DFT results

Q: What does DFT (LDA) give for neutral Ga on the Cu site (site 1 of 4) in Cu$_4$GaTe$_5$ (Cm) (30-atom cell)?
A: The D(E) averaged from about 0.4 eV below to about 0.4 eV above E$_F$ is 0.471 states/eV per atom.

Task: estimate the rev-vdW-DF2 result for dicobalt germanide (P4/nmm).
Answer: calculated VBM–CBM gap 0.00 eV
As measured, Co2Ge (hexagonal, P63/mmc) has a band gap of 0 eV (metallic, no gap).

Q: What does DFT-HSE06 give for Ba$_4$PbAt$_4$ (C2/m)?
A: The mean atomic volume is 54.0 Å³ per atom.

Task: estimate the DFT-r2SCAN result for Heusler NbNi2Ga (Fm-3m).
Answer: unit-cell parameter a 5.932 Å
In experiments on it, a = 5.958 Å (Cu2MnAl type).

Task: estimate the HSEsol result for Rb4Na2BiAs (C2/m).
Answer: calculated VBM–CBM gap 0.42 eV

Task: estimate the vdW-DF2 result for a two-dimensional crystal of indium sulphide.
Answer: conduction band minimum below the vacuum level 5.39 eV

Task: estimate the DFT-HSE06 result for CsNa$_2$TaS$_4$ (I$\bar{4}$2m).
Answer: unit-cell parameter a 7.271 Å, lattice parameter c 9.086 Å, mass density 3.375 g/cc, average nearest-neighbor distance ⟨d$_{NN}$⟩ 2.573 Å and shortest nearest-neighbor distance 2.277 Å

Task: estimate the SevenNet-0 (machine-learned potential) result for the Ir$_2$Ni$_8$Zn (001) surface (C2/m) (10.9 Å film).
Answer: E$_{surf}$ 2.56 J/m2